First-principles data

Compound & Space group & Functional & Result \\
\hline
CsI$_6$In$_2$Rb & R3 & r²SCAN+rVV10 & average Cs Bader charge 0.85 e; average Rb Bader charge 0.87 e; average In Bader charge 0.93 e; average I Bader charge -0.60 e \\
Ge$_3$NbTa$_4$ & I4/mcm & r2SCAN & volume per atom 16.5 Å^3/atom \\
BFe$_4$Lu & P6/mmm & r2SCAN & unscreened Drude plasma energy 3.49 eV; unscreened plasma energy (minimum over polarisation directions) 2.82 eV; energy of the lowest plasmon mode 16.36 eV; −ε$_1$/ε$_2$ at 633 nm 0.12; total solar absorptance of an opaque surface 40 %; luminous transmittance of a 10 nm thick film 22 % \\
Al$_2$CsHgI$_8$ & P-3 & r²SCAN+rVV10 & nearest-neighbour bond length d(Al–I) 2.54 Å; nearest-neighbour bond length d(Hg–I) 3.24 Å; nearest-neighbour bond length d(Cs–I) 4.25 Å \\